When Mg2HgZnTe3S (Cm) is calculated with HSE06 (remark: doubtful: it includes the strain energy of another functional's geometry), the mixing energy relative to Mg2HgZnS4 and Mg2HgZnTe4 in the I-42m structure is 19.59 meV/atom.